BaNb4O6 (P4/mmm): calculated and measured properties

Lattice constant a. Measurements give 4.182 Å (X-ray diffraction). Calculations give 4.192 Å with r2SCAN.

Lattice constant c. In the lab it is 8.213 Å (X-ray diffraction). Calculations give 8.215 Å with r2SCAN.